[GGA-PBEsol] tantalum (Ta) in Im-3m, No. 229, S in an interstitial site at the mixed dislocation with b = (1/2)⟨111⟩ and a 71° angle between line and Burgers vector, dislocation with b = 1/2⟨111⟩ lying along ⟨111⟩ in the (110) slip plane, defect–image distance 8.5 Å along the line: distance from S to its nearest atom (at the core) = 2.33 Å, Löwdin charge of S (at the core) = 0.13 e, distance of its best site from the core's centre = 1.5 Å, excess Voronoi volume of its best site in the clean core = 5.1 %
[r²SCAN] silicon (Si) in Fd-3m, No. 227, undissociated screw dislocation with interstitial S at its core,, Burgers vector 1/2⟨110⟩, line along ⟨110⟩, core structure: glide set, reconstructed with a double period, one defect per 15.4 Å of line: distance from S to its nearest atom (in the bulk, charge 0) = 2.10 Å, Löwdin charge of S (in the bulk, charge 0) = -0.22 e, relaxation volume (in the bulk, charge 0) = 18.8 Å³
[GGA-PBEsol] aluminum (Al) in Fm-3m, No. 225, S_i at the pure edge dislocation, b = (1/2)⟨110⟩,, dislocation with b = 1/2⟨110⟩ lying along ⟨112⟩ in the (111) slip plane, defect–image distance 9.8 Å along the line: distance from S to its nearest atom (at the core) = 2.34 Å, Löwdin charge of S (at the core) = -0.07 e, distance of its best site from the core's centre = 1.5 Å, excess Voronoi volume of its best site in the clean core = 5.6 %